Calculated properties

## m-zirconium oxide, Ga-Ta pair (Ga_Zr–Ta_Zr), charge -1, spin 1/2, about C1 symmetry, nucleus: Zr with 7 O at 2.04 to 2.28 Å, 3.42 Å from the atom with the most spin
DD-PBE0 on HSE06 geometries results
remark: not checked against measurements
quadrupole coupling eQVzz/h of ⁹¹Zr: -21.9 MHz

## HfZrO4 [Pc], W on Hf's site next to a vacancy of O, polar orthorhombic phase, Hf and Zr in alternate (001) planes, charge +1, spin 1/2, on the O site with 2 Hf and 2 Zr at a mean 2.19 Å, about C1 symmetry, nucleus: Zr with 6 O at 2.03 to 2.34 Å, 3.35 Å from the atom with the most spin
HSE06 results
remark: not checked against measurements; the sign means little, as η is near 1
quadrupole coupling eQVzz/h of ⁹¹Zr: -28.7 MHz
field-gradient asymmetry η: 1